Simulation summary

At the r2SCAN ΔSCF on r2SCAN+rVV10 geometries level, a C atom (bonded to 3 C and La; one of 3 alike) of intact adsorbed La(iPrCp)3 on α-cristobalite SiO2(101) with 4.9 single silanols per nm² (coverage 0.61 per nm²) (remark: its lab check passed, but had no case like this; less sure, as electrons probably drifted into a level that the hole pulls down) shows a C 1s BE (vs. E_vac of the adsorbate-free surface, one-point calibration to experiment) of 288.96 eV.